First-principles data

compound	space group	case	functional	remark	result	expt.
Sc3AsTe3	P21/m, No. 11	(001) slab	r2SCAN+rVV10	-	work function 5.05 eV	-
intermetallic Ti2Pd2Au	Cmcm, No. 63	(100) slab	r2SCAN meta-GGA	-	surface energy 2.06 J m⁻²	-
Ni2GaGe (nickel gallium germanide)	P21, No. 4	-	r2SCAN+rVV10	-	V/N 12.2 Å³ per atom	-
α-PbO2-type manganese(II) fluoride	-	-	r2SCAN+U	-	G-modulus 25 GPa; Young's modulus of elasticity 69 GPa	MnF2 (rutile, P42/mnm): shear modulus 31.65 GPa (300 K, Hill average of single-crystal constants, pulse ultrasonic)
HgSbAs	I212121, No. 24	(121) slab	r2SCAN+rVV10	perhaps lowered by a distortion	surface energy 0.40 J m⁻²	-
AlSiSe	R-3m, No. 166	-	r2SCAN meta-GGA	-	V/N 24.1 Å³ per atom	-
V2IrB2	Pnnm	(221) surface	r2SCAN meta-GGA	-	surface energy 2.83 J m⁻²	-
wulfenite (PbMoO4)	I41/a	-	r2SCAN meta-GGA	-	crystal density 6.79 g/cc; decomposition energy (negative if stable) -87 meV atom⁻¹; cohesive energy 5.28 eV per atom	density 6.92 g/cm³ (293 K)
Ti2Ni-type Hf2Co	-	(110) slab, spin polarisation off	r2SCAN meta-GGA	-	surface energy 2.04 J m⁻²	-
Na2Zn2O3	P43212	(102) surface	r2SCAN meta-GGA	-	surface energy 0.90 J m⁻²	-
Dy2V2O7	Fd-3m	-	PBEsol+DMFT at 600 K	4f levels left out	proportion of states on the magnetic ions at that gap's poorer edge 84 %	-
Rb2Cu9CdV6O26	Pm, No. 6	-	a test of r2SCAN+U's magnetic order (no splitting calculated)	not an altermagnet	average altermagnetic spin splitting (HSE06) 0.000 eV	-
Ce3Si2	P4/mbm	-	r2SCAN meta-GGA	-	crystal density 6.17 g/cc; decomposition energy (negative if stable) 19 meV atom⁻¹; cohesive energy 4.89 eV per atom; density of states at the Fermi energy 1.18 per eV per atom	density 5.979 g/cm³ (X-ray)
fluorite-type SrCl2	Fm-3m	(111) surface	r2SCAN meta-GGA	-	E_vac − E_VBM 7.57 eV	-
ScO2	C2/m	-	HSE06, on r2SCAN+rVV10's cells	-	HSE06 bandgap pressure coefficient dE_g/dP 11.8 meV per GPa; volume deformation potential a_V of the HSE06 gap -2.29 eV	-
intermetallic Y3Fe4Al2	P-1, No. 2	-	r2SCAN meta-GGA	-	G-modulus 53 GPa; Young's modulus of elasticity 132 GPa	-